First-principles data

At the DFT-PBEsol level, WTaN<sub>2</sub>(100) (Imm2, No. 44) (film thickness 5.8 Å) shows a work function of 4.57 eV.
At the DFT-PBE level, NiCoSi<sub>4</sub>(100) (C2/m, No. 12) (film thickness 18.7 Å) shows a work function of 4.90 eV.
According to vdW-DF, Ni<sub>4</sub>Mn(110) (I4/mmm, No. 139) (film thickness 6.9 Å) (remark: doubtful) has a work function of 4.51 eV.
At the DFT-PBE level, the (11-20) surface of WCo (P-6m2) (6.7 Å film) (remark: doubtful) shows a work function of 4.15 eV.
At the DFT-PBE level, NiFeGeSi(100) (P2<sub>1</sub>, No. 4) (film thickness 9.1 Å) (remark: doubtful) shows a work function of 4.49 eV.
According to DFT-r2SCAN, Ti<sub>3</sub>N<sub>2</sub>(0001) (R-3c, No. 167) (film thickness 7.2 Å) has a work function of 4.67 eV.
According to DFT-PBEsol, the (10-10) surface of Sc2VN3 (P-3m1) (13.3 Å film) has a work function of 2.99 eV.
At the DFT-PBEsol level, a slab cut parallel to the (11-20) plane of TaC (approx. thickness 8 Å, W instead of the outermost Ta) shows a work function of 4.67 eV.
Measurements on the (111) surface of Ni (Fm-3m) find a work function of 5.22 eV (fcc, single crystal, (111) face, thermionic emission). At the DFT-PBE level, the (111) surface of Ni (Fm-3m) (4.0 Å film) shows a work function of 5.07 eV.
According to DFT (LDA), the (010) surface of TaNbCN (Cm) (6.0 Å film) has a work function of 4.06 eV.
At the DFT-PBE level, orthorhombic PtGe(100) (film thickness 8.6 Å) shows a work function of 4.77 eV.
According to DFT-PBE, L10 PtFe(101) (film thickness 10.9 Å) has a work function of 5.05 eV.
At the BLYP level, PtMnSb(110) (F-43m, No. 216) (film thickness 8.8 Å) shows a work function of 4.21 eV.
As measured, TaSi2 (P6222) has a work function of 4.71 eV (298 K). At the RPBE level, TaSi<sub>2</sub>(001) (I4/mmm, No. 139) (film thickness 12.2 Å) shows a work function of 4.10 eV.
According to DFT-PBEsol, Pd<sub>2</sub>LaSb<sub>2</sub>(100) (P4/nmm, No. 129) (film thickness 6.9 Å) has a work function of 4.11 eV.
At the DFT (LDA) level, RuMo(11-20) (P-6m2, No. 187) (film thickness 4.1 Å) shows a work function of 4.41 eV.